DFT-HSE06 run on C₁₈H₂₆N₂O₂₀Yb₂ (P1̄, no. 2) finished: calculated band gap = 4.56 eV
r2SCAN+rVV10 run on Rb2Y2Te3S (P3m1) finished: calculated band gap = 1.45 eV
DFT-HSE06 run on Sr2PdH4 (Pnma) finished: calculated band gap = 2.52 eV
DFT-HSE06 run on NaCoS2 (P-3m1) finished: calculated band gap = 2.03 eV